Calculated properties

Mo2SSeTe2 (Pm), neutral Te vacancy (site 1 of 2), 36-atom cell, from the pure elements | HSE06 (remark: doubtful: it includes the strain energy of another functional's geometry) | formation energy: 2.58 eV
Cd₆ZnS₇ (#119), neutral S vacancy defect (v_S) (site 1 of 4), 28-atom supercell, referenced to the pure elements | PBEsol | formation energy: 2.59 eV